Simulation summary

| formula | case | method | remark | coverage-induced shift of the transition-state energy from its clean-surface value, both relative to the gas phase [eV] |
|---|---|---|---|---|
| reaction Ir(MeCp)(chd)* → Ir(chd)* + (MeCp)* on Ir(211) precovered with 7.7 O per nm² | 1.82 nm² cell, chd: 1,3-cyclohexadiene | RPBE//rev-vdW-DF2 | it binds differently on the clean surface | 2.27 |
| reaction Ru(C2H5)Cp(CO)2* → Ru(C2H5)(CO)2* + (Cp)* on Ru(10-15) precovered with 8.9 O per nm² | surface cell area 1.69 nm² | RPBE//rev-vdW-DF2 | the layer has a lower arrangement that the search missed; the layer rearranges into a higher form than its reference, and a lower one may exist; the search may have missed a lower arrangement of the layer; DFT didn't follow the whole path; it binds differently on the clean surface; the clean surface's value is doubtful | 2.99 |
| *HCOOH → *HCOO + *H on C6H6*-precovered Mo(321), 1.2 C6H6* nm⁻² | surface cell area 1.67 nm² | rev-vdW-DF2 | this method missed its lab check on clean surfaces' barriers; the clean surface's cell may differ in width | -0.18 |